First-principles data

Crystal & Symmetry & System & Method & Remark & Isotropic hyperfine coupling constant of ¹⁷⁷Hf [MHz] & ¹⁷⁷Hf anisotropic hyperfine parameter b (A∥ = a + 2b) [MHz] \\
\hline
monoclinic HfO$_{2}$ & - & O vacancy, charge -1, spin 1/2, on the O site with 4 Hf at a mean 2.20 Å, about C1 symmetry, nucleus: Hf with 6 O at 2.02 to 2.29 Å, 3.27 Å from the atom with the most spin & HSE06 & hardly checked against measurements for such a metal; the orbital term is left out, and may be large; the isotropic part lacks core polarization & -4.31 & 3.47 \\
HfZrO$_{4}$ & Pc & complex of Al on the Zr site and an O vacancy, polar orthorhombic phase, Hf and Zr in alternate (001) planes, charge +2, spin 1/2, on the O site with 2 Hf and 2 Zr at a mean 2.19 Å, about C1 symmetry, nucleus: Hf with 7 O at 2.02 to 2.34 Å, 2.34 Å from the atom with the most spin & r2SCAN on HSE06 geometries & the isotropic part lacks core polarization & -7.73 & 0.26 \\
HfSiO$_{4}$ & I4$_{1}$/amd & Hf vacancy, charge +1, spin 1/2, about C1 symmetry, nucleus: Hf with 8 O at 2.05 to 2.38 Å, 2.34 Å from the atom with the most spin & DD-PBE0 on HSE06 geometries & the state is in doubt; the isotropic part lacks core polarization & -12.4 & -0.58 \\